Computed values

Compound  Space group  Case  Theory  Quadrupole coupling eQVzz/h of ²⁷Al [MHz]  Net spin on the atom (in its Voronoi cell) [electrons]
wurtzite AlN  P63mc  Zr on Al's site, charge -1, spin 1, about C3v symmetry, nucleus: Al with 4 N at 1.83 to 1.90 Å, 3.2 Å from the atom with the most spin, mean of 6 alike  PBEsol on HSE06 geometries  -3.56  0.020